Computed values

formula & system & method & remark & result \\
\hline
vapor-phase conversion of WOF$_4$ and SiH$_2$Cl$_2$ into WOClF$_3$ and SiH$_2$ClF by exchange of ligands & - & ωB97X-D3(BJ) & - & W-Cl distance (new bond in the first product) 2.27 Å; W-Cl Mayer bond order (new bond in the first product) 1.13; Hirshfeld charge on the W in the first product 0.92 e; Si-F distance (new bond in the second product) 1.59 Å; Si-F Mayer bond order (new bond in the second product) 1.11; Hirshfeld charge on the Si in the second product 0.44 e \\
Ti segregant at the Ta-terminated Rh(111)/WC-type TaN(0001) coincidence interface & site of lowest segregation energy, one solute atom per 1.00 nm², near-coincidence match of 16:13 surface cells, in-plane rotation 13.9°, misfit accommodated by straining TaN 1.5% and 1.5% & DFT (r2SCAN) & an idealized interface, with no sites tried inside the TaN & shortest Ti-Rh distance from the solute 2.65 Å; Bader charge of the Ti solute 1.54 e; Hirshfeld magnetic moment of the Ti solute 0.00 μB; Voronoi volume of the Ti solute 13.7 Å³ \\